Computed values

cubic TiS2
functional: r²SCAN
solar energy absorption of an opaque layer: 61 %
daylight transmittance of a 10 nm film: 45 %
mean imaginary part of the interband dielectric function from 800 to 2500 nm: 9.1

ThAs2 (space group Pnma)
functional: r²SCAN
solar energy absorption of an opaque layer: 50 %
daylight transmittance of a 10 nm film: 17 %
spectral width of the hyperbolic regime: 0.00 eV
mean imaginary part of the interband dielectric function from 800 to 2500 nm: 14

YCu6O8 (space group Fm-3m)
functional: r²SCAN
solar energy absorption of an opaque layer: 74 %
daylight transmittance of a 10 nm film: 67 %
mean imaginary part of the interband dielectric function from 800 to 2500 nm: 8.1

Ba2CuSn3 (space group Fmmm)
functional: r²SCAN
solar energy absorption of an opaque layer: 55 %
daylight transmittance of a 10 nm film: 32 %
spectral width of the hyperbolic regime: 0.00 eV
mean imaginary part of the interband dielectric function from 800 to 2500 nm: 18

UPH (space group P-6m2)
functional: r²SCAN
solar energy absorption of an opaque layer: 60 %
daylight transmittance of a 10 nm film: 32 %
spectral width of the hyperbolic regime: 0.00 eV
mean imaginary part of the interband dielectric function from 800 to 2500 nm: 9.3

NbP2 (space group C2/m)
functional: r²SCAN
solar energy absorption of an opaque layer: 53 %
daylight transmittance of a 10 nm film: 22 %
spectral width of the hyperbolic regime: 0.00 eV
mean imaginary part of the interband dielectric function from 800 to 2500 nm: 14

Rb2Sc2Bi2S (space group I4/mmm)
functional: r2SCAN+rVV10
solar energy absorption of an opaque layer: 65 %
daylight transmittance of a 10 nm film: 40 %
spectral width of the hyperbolic regime: 0.00 eV
mean imaginary part of the interband dielectric function from 800 to 2500 nm: 6.0

SrCa2Ag2Ge2 (space group R-3m)
functional: r²SCAN
solar energy absorption of an opaque layer: 57 %
daylight transmittance of a 10 nm film: 19 %
spectral width of the hyperbolic regime: 0.00 eV
mean imaginary part of the interband dielectric function from 800 to 2500 nm: 5.4